{"formula": "dried amorphous SiO₂ surface exposing strained Si sites (free OH density 1.4 nm⁻²)", "case": "reaction RuO4 → RuO3* + O* (opening one of the surface's Si-O bonds), 10 Pa gas pressure, 1.45 nm² cell", "xc": "transition-state theory on optB88-vdW//r2SCAN+rVV10", "remark": "r2SCAN+rVV10 missed its lab check on sticking probabilities; a higher saddle may lie on the way; an unconfirmed saddle; one patch of a glass that a learned potential made; the product can fall back, so it assumes a further step that takes 1 s; the slab has a lower form; with estimated vibrations", "log10(r_net / s⁻¹) per site at 150 °C, competing reactions neglected": -8.7, "log10(r_net / s⁻¹) per site at 250 °C, competing reactions neglected": -9.6, "log10(r_net / s⁻¹) per site at 350 °C, competing reactions neglected": -10.1, "log10(r_net / s⁻¹) per site at 450 °C, competing reactions neglected": -10.5}